Calculated properties

r²SCAN+rVV10 gives Bi3LiS5 in No. 12 a ΔE_f of -0.64 eV/atom. r²SCAN+D4 gives Ga2Se5 in No. 2 a ΔE_f of -0.47 eV/atom.